DFT results

BaAlO2(O2) (space group P1, triclinic)
functional: r2SCAN
remark: the magnetic order is undecided
largest atomic moment: 0.37 μB
magnetisation: 0.06 T

YMn2Cu2As2Te2 (space group P-3m1, trigonal)
functional: r2SCAN
largest atomic moment: 3.97 μB
magnetisation: 0.00 T
size of the spin polarisation at Fermi level: 0.00 %
lead of parallel spins over the best other order: -105 meV per magnetic atom

Cu2HfRuS5 (space group C2, monoclinic)
functional: r2SCAN+rVV10
largest atomic moment: 0.42 μB
magnetisation: 0.00 T
size of the spin polarisation at Fermi level: 3 %

Cr3Mn2 (space group I4/mmm, tetragonal)
functional: r2SCAN+rVV10
largest atomic moment: 3.62 μB
magnetisation: 0.00 T
size of the spin polarisation at Fermi level: 0.00 %